Simulation summary

MS2 gives an atomically thin sheet of PtS2 (platinum disulfide) (P63mc) (layer count 1) an ionization energy of 6.6 eV.